DFT results

r2SCAN on r2SCAN+rVV10 geometries gives a surface Si atom (bonded to 4 Ni and Si, and to C of the adsorbate; 0.2 Å above the adsorbate-free surface's top heavy atom) beside reacted AlEt3 (split into C4H10Al (on Ni) and C2H5 (on Si)) on clean NiSi(010) surface (indexed in Pnma with b as the shortest axis) (0.89 nm⁻² coverage) (remark: the thin slab distorts; the surface is metastable, as it has a lower form; other products may be lower) a Bader charge on Si in the ground state of 0.93 e and a Bader charge on core-ionised Si, counting the hole's positive charge of -0.02 e.

r2SCAN on r2SCAN+rVV10 geometries predicts that a surface Si atom (bonded to 3 Co and 3 Si, and to F of the adsorbate; 0.1 Å below the adsorbate-free surface's top heavy atom; one of 2 alike) beside reacted XeF2 (split into Xe (with no bond to the surface) and 2 × F (on Si)) on bare CoSi2(111) slab whose topmost trilayer is Si–Co–Si (0.91 nm⁻² coverage) (remark: other products may be lower) has a Bader charge on Si in the ground state of 1.18 e and a Bader charge on core-ionised Si, counting the hole's positive charge of 0.40 e.

r²SCAN gives the Ga-Ge pair (GaSi–GeSi) in alpha-quartz SiO2 (net charge -1 e) an avg. Bader charge (2 Si sites, 3.5 Å from defect center) of 3.25 e, a Bader charge of one O atom 3.7 Å from the defect center of -1.63 e, a Bader charge of one Si atom 3.8 Å from the defect center of 3.24 e, a Bader charge of one Si atom 3.9 Å from the defect center of 3.25 e, a Bader charge of one Si atom 4.1 Å from the defect center of 3.25 e and a Bader charge of one O atom 4.4 Å from the defect center of -1.63 e.

r2SCAN on r2SCAN+rVV10 geometries predicts that a surface Si atom (bonded to 3 Si, and to Cl of the adsorbate; 0.3 Å below the adsorbate-free surface's top heavy atom) beside reacted SiCl4 (split into Cl3Si (on Si) and Cl (on Si)) on Si(100)-p(2×2) (clean, buckled dimers) (0.85 nm⁻² coverage) (remark: other products may be lower) has a Bader charge on Si in the ground state of 0.69 e and a Bader charge on core-ionised Si, counting the hole's positive charge of -0.50 e.

r²SCAN predicts that Si on Hf's site in HfSiO4 (I41/amd) (charge -2) has a Bader charge of one Si atom 0.0 Å from the defect center of 1.73 e, an avg. Bader charge (2 O sites, 1.9 Å from defect center) of -1.58 e, a Bader charge of one O atom 2.1 Å from the defect center of -1.53 e, a Bader charge of one O atom 2.4 Å from the defect center of -1.49 e, a Bader charge of one O atom 2.5 Å from the defect center of -1.47 e and an avg. Bader charge (2 O sites, 2.6 Å from defect center) of -1.48 e.

r²SCAN gives tetragonal WSi2 (I4/mmm) (C11b-structured) a Bader charge of Si (on the site beside 5 Si and 5 W) of -0.02 e and a Bader charge of W (on the site beside 10 Si) of 0.05 e.

r2SCAN on r2SCAN+rVV10 geometries predicts that a surface Si atom (bonded to 3 C, and to O of the adsorbate; level with the adsorbate-free surface's top heavy atom; one of 2 alike) beside reacted O2 (split into 2 × OH (with H from the slab, on Si)) on H/4H-SiC(0001) (1 ML, atop Si) (1.02 nm⁻² coverage) (remark: other products may be lower) has a Bader charge on Si in the ground state of 2.89 e, a Bader charge on core-ionised Si, counting the hole's positive charge of 2.13 e and a CLS_max − CLS_min for Si 2p3/2 over like atoms (initial state) of 0.20 eV.

r²SCAN predicts that Al on Zr's site next to Si on Hf's site in HfZrO4 (Pc) (polar orthorhombic phase, Hf and Zr in alternate (001) planes, charge -1, atom: Si with 5 O at 1.72 to 1.87 Å, part of the defect) has a ground-state Bader charge of Si of 3.18 e.

r²SCAN gives the Sn-vacancy pair (SnGe–VSi) in zinc-blende Si0.5Ge0.5 (ordered alloy, q = -2) (remark: leaves out electrons in basins with no nucleus) an avg. Bader charge (3 Si sites, 2.8 Å from defect center) of 0.18 e, an avg. Bader charge (3 Ge sites, 2.8 Å from defect center) of -0.28 e, an avg. Bader charge (3 Si sites, 4.1 Å from defect center) of 0.33 e, an avg. Bader charge (2 Ge sites, 4.7 Å from defect center) of -0.31 e, a Bader charge of one Ge atom 4.8 Å from the defect center of -0.31 e and an avg. Bader charge (2 Si sites, 4.8 Å from defect center) of 0.32 e.

r²SCAN gives Si diffusion by exchange with a vacancy in tetragonal Mo2N (I41/amd) (substituting for Mo, as a complex with a vacant Mo site) a Bader charge of Si in the lowest-energy configuration of 0.74 e, a μ(Si) in the lowest-energy state of 0.0 μB, a ground-state relaxation volume of -1.6 Å3 and a nearest silicon-nitrogen separation in the lowest-energy state of 1.77 angstrom.

r2SCAN on r2SCAN+rVV10 geometries predicts that a Si atom (bonded to 3 H and N; Si-N 1.78 Å) of intact adsorbed trisilylamine on bare a-InGaZnO4 (0.86 nm⁻² coverage) (remark: one small patch, and a learned potential made the glass; at best metastable, as a reacted form is lower) has a Bader charge on Si in the ground state of 2.70 e, a Bader charge on core-ionised Si, counting the hole's positive charge of 1.98 e and an extra electrons in the adsorbate's Bader volumes with the core hole relative to the ground state (overestimate of charge transfer) of 0.18.

r2SCAN on r2SCAN+rVV10 geometries predicts that a Si atom (bonded to 3 H, and to 3 Mo of the surface) of intact adsorbed Si2H6 on clean Mo(110) surface (0.89 nm⁻² coverage) (remark: partly dissociated, with a bond stretched by over 18%; at best metastable, as a reacted form is lower) has a Bader charge on Si in the ground state of 1.27 e, a Bader charge on core-ionised Si, counting the hole's positive charge of 0.27 e and an extra electrons in the adsorbate's Bader volumes with the core hole relative to the ground state (overestimate of charge transfer) of 1.06.